Crystal; Space group; System; Method; Remark; Result
BaCu2SnS4; P3121; Br substituting for S (site 1 of 2), 1 in 12; DFT-PBEsol; doubtful; "net spin moment of the cell 0.000 μB; largest spin moment on one atom 0.000 μB"
GaRh6V; P4/mmm; Ag on the Rh site (next to 8 Rh and 4 V), 1/24 substitution; BEEF-vdW; -; density of states within about 0.4 eV of the Fermi level 0.888 states/eV per atom